Crystal	Theory	Remark	net spin moment [μ_B/atom]
orthorhombic TiSm2O5	HSE06	4f moments left out	0.00